Simulation summary

| Crystal | Case | Theory | Remark | Binding energy (positive = bound) relative to interstitial H located 8.5 Å into the Si, with the Fermi level at the Si valence band maximum [eV] | Energy required to move the bound H to an interstitial site 8.5 Å into the Si when the Fermi level lies at mid-gap of Si [eV] | E_b (relative to H_i at 8.5 Å depth in Si, E_F = E_C of Si, positive if bound) [eV] |
|---|---|---|---|---|---|---|
| B on Si's site with added H near the interface of Si3N4 on Si(001) | 3.8 Å into the Si from interface 1 | r2SCAN meta-GGA | one site in one model; not checked against measurements | 1.30 | 1.30 | 1.02 |